First-principles data

Q: What does DFT-r2SCAN give for Mg5N2S2 (R-3m)?
A: The density is 2.81 g/cm³, the energy above competing phases is 109 meV/atom and the cohesive energy is 3.82 eV/atom.